O$_2$Sc (C2/m, no. 12)
functional: DFT-r2SCAN
electron polaron coupling constant α: 2.77
E$_b$ (electron polaron): 227 meV
averaged LO-phonon energy E$_{LO}$: 79 meV

AlN$_2$Ti (P4/mmm, no. 123)
functional: DFT-r2SCAN
median phonon energy weighted by contribution to the resistivity at 77 K: 21 meV

Li$_2$O$_6$TeZr (R3, no. 146), electrons
functional: HSE06 + SOC
S (900 K, doping 1e+18 cm⁻³): -700 uV/K
S (900 K, doping 1e+19 cm⁻³): -502 uV/K
S (900 K, doping 1e+20 cm⁻³): -307 uV/K
S (900 K, doping 1e+21 cm⁻³): -131 uV/K

AgBi2CuO2Se2 (P-4m2)
functional: HSE06 + SOC
intrinsic S at 600 K: -319 uV/K
intrinsic S at 900 K: -248 uV/K

Cu2ZnGeSe2S2 (Fmm2), at 600 K
functional: DFT-r2SCAN
lattice thermal conductivity: 2.9 W/mK
κ$_{lat}$ without phonon-isotope scattering: 2.9 W/mK
polycrystalline lattice thermal conductivity (100 nm grain size): 1.7 W/mK
lattice thermal diffusivity (D$_{lat}$): 1.4 mm²/s
isochoric volumetric heat capacity: 2.02 MJ/(m³ K)
heat-capacity-weighted mean anharmonic linewidth relative to frequency (%): 5.7

Cu2WSe4 (P-42m), holes
functional: r2SCAN + SOC
remark: The undoped crystal's own electrons and holes change the coefficient by 10 μV/K or more up to 10¹⁸ per cm³ at 900 K, and the second set's often at heavier doping and lower temperature too. Those values hang on the gap, and on giving electrons and holes the same relaxation time. r2SCAN usually makes a gap too narrow. HSE06 gives these bands a gap of 1.59 eV
S (900 K, doping 1e+18 cm⁻³): 552 uV/K
S (900 K, doping 1e+19 cm⁻³): 545 uV/K
S (900 K, doping 1e+20 cm⁻³): 351 uV/K
S (900 K, doping 1e+21 cm⁻³): 165 uV/K

Nb$_2$Se$_9$ (P$\bar{1}$, no. 2), electrons
functional: r2SCAN + SOC
remark: The undoped crystal's own electrons and holes change the coefficient by 10 μV/K or more up to 10¹⁹ per cm³ at 900 K, and the second set's often at heavier doping and lower temperature too. Those values hang on the gap, and on giving electrons and holes the same relaxation time. r2SCAN usually makes a gap too narrow. HSE06 gives these bands a gap of 1.48 eV
S (600 K, doping 1e+18 cm⁻³): -696 uV/K
S (600 K, doping 1e+19 cm⁻³): -502 uV/K
S (600 K, doping 1e+20 cm⁻³): -305 uV/K
S (600 K, doping 1e+21 cm⁻³): -114 uV/K

In2AlN3 (Cmc21)
functional: DFT-r2SCAN
highest longitudinal piezoelectric constant e: 1.38 C m⁻²
maximum longitudinal piezoelectric strain constant: 7.4 pC/N
maximum piezoelectric strain constant in shear: 9.5 pC/N
magnitude of d$_h$: 0.8 pC/N
longitudinal piezoelectric g constant maximised over direction: 60.7 mV m/N
maximum k_t²: 6.0 %

B$_2$O$_4$Sr (P2$_1$/c, no. 14)
functional: DFT-r2SCAN
mean onsite force constant of the strontium atoms: 126 N/m
mean onsite force constant of the boron atoms: 505 N/m
mean onsite force constant of the oxygen atoms: 364 N/m

Br$_6$RbU (R$\bar{3}$, no. 148)
functional: r2SCAN+rVV10
one-dimensional rms displacement of Rb atoms at 0 K: 0.071 angstrom
one-dimensional rms displacement of U atoms at 0 K: 0.035 angstrom
one-dimensional rms displacement of Br atoms at 0 K: 0.057 angstrom

N$_2$SSe$_2$Y$_4$ (C2/m, no. 12)
functional: DFT-r2SCAN
ω$_{LO}$,max: 694 cm^-1

La2ScSbO7 (Imma)
functional: DFT-r2SCAN
E above hull: 0.0 meV/atom
cohesive energy (E$_{coh}$): 6.31 eV/atom
ρ$_{calc}$: 6.06 g/cm³
ΔH$_f$ (incl. SOC): -3.185 eV/atom

Cs3Tb2Br9 (R-3c)
functional: r2SCAN+rVV10
maximum phonon frequency: 212 cm^-1
highest Γ-point LO phonon wavenumber: 212 cm^-1
average phonon frequency: 86 cm^-1
Debye temp. (from avg. phonon frequency): 165 K
width of the largest phonon bandgap: 23 cm^-1
zero-point energy (ZPE): 16.0 meV/atom

LaO$_6$Y$_3$ (Ia$\bar{3}$, no. 206), T = 600 K
functional: DFT-r2SCAN
lattice thermal conductivity: 3.6 W/mK
κ$_{lat}$ without phonon-isotope scattering: 3.6 W/mK
polycrystalline lattice thermal conductivity (100 nm grain size): 2.6 W/mK
lattice thermal diffusivity (D$_{lat}$): 1.5 mm²/s
isochoric volumetric heat capacity: 2.50 MJ/(m³ K)
heat-capacity-weighted mean anharmonic linewidth relative to frequency (%): 3.9

CuGaS2 (Pmn21), holes
functional: r2SCAN + SOC
remark: The undoped crystal's own electrons and holes change the coefficient by 10 μV/K or more up to 10¹⁹ per cm³ at 300 K, up to 10²⁰ at 600 K and up to 10²⁰ at 900 K, and the second set's often at heavier doping and lower temperature too. Those values, of which some even have their sign reversed, hang on the gap, and on giving electrons and holes the same relaxation time. r2SCAN can close a real gap. HSE06 gives these bands a gap of 0.73 eV
S (600 K, doping 1e+18 cm⁻³): -26 uV/K
S (600 K, doping 1e+19 cm⁻³): 22 uV/K
S (600 K, doping 1e+20 cm⁻³): 165 uV/K
S (600 K, doping 1e+21 cm⁻³): 42 uV/K

CaOSZn (Cmc2$_1$, no. 36)
functional: DFT-r2SCAN
one-dimensional rms displacement of Ca atoms at 298 K: 0.091 angstrom
one-dimensional rms displacement of Zn atoms at 298 K: 0.093 angstrom
one-dimensional rms displacement of O atoms at 298 K: 0.089 angstrom
one-dimensional rms displacement of S atoms at 298 K: 0.088 angstrom